amorphous SiO2 with 4.1 OH per nm², carrying the product of O-H* + CoCp2 → O-Co(C5H5)* + CpH, reaction Co(C5H5)* + H2 → CoH* + CpH, 1.45 nm² cell by r²SCAN+rVV10 (remark: not checked against measurements; a spin crossing wasn't calculated; one patch of a glass that a learned potential made; the precursor's own reaction is doubtful; the slab has a lower form) → activation barrier from the adsorbed state 0.77 eV, energy of the transition state with respect to the separated reactants 0.27 eV
GaN(0001) with every outermost Ga atom capped, 75% by OH and 25% by H2O, reaction Mo(CO)6 → Mo(CO)5* + CO, at a gas pressure of 10 Pa, in a 1.05 nm² simulation cell by transition-state theory on HSE06-D3(BJ)//r²SCAN+rVV10 (remark: not checked against measurements; the polar slab has an unscreened field; the slab has a lower form) → E_a,des of the gaseous product at 250 °C (Arrhenius) 0.11 eV, log10 k_des (k_des in s⁻¹) for the gaseous product at 250 °C 12.7
clean (111) facet of Pt, reaction MoCl5 → MoCl4* + Cl* at a full inhibitor layer of pyridine (bound by pyridine → C5H4N* + ½ H2; 4.2 per nm²), less one molecule per cell,, simulation cell cross-section 1.67 nm² by r²SCAN+rVV10 (remark: an unconfirmed saddle; the inhibitors move aside, over an unknown barrier) → Bader charge of the reacting Mo atom at the transition state 1.67 e, Bader charge of the reacting Cl atom at the transition state -0.46 e
amorphous HfO2 with 6.7 OH per nm², reaction Hf(NEtMe)4 → HfC12H32N4(H)* (in which the surface's O-H bond parts, with what it took from the surface in brackets; Hf(NEtMe)4 = tetrakis(ethylmethylamido)hafnium) at a full inhibitor layer of acetylacetone (enol) (bound by Hacac + OH* → C5H7O2* + H2O; 3.3 per nm²), less one molecule per cell,, 1.19 nm² cell, gas at 10 Pa by transition-state theory on rev-vdW-DF2//r²SCAN+rVV10 (remark: not checked against measurements; a product has no bond to the surface, and might desorb; crowded by its periodic images; one patch of a glass that a learned potential made; the product can fall back, so it assumes a further step that takes 1 s; with estimated vibrations) → log10 of the site-normalized net reaction rate in s⁻¹ at 150 °C, with competing channels neglected -23.4, log10 of the site-normalized net reaction rate in s⁻¹ at 250 °C, with competing channels neglected -22.5, log10 of the site-normalized net reaction rate in s⁻¹ at 350 °C, with competing channels neglected -21.8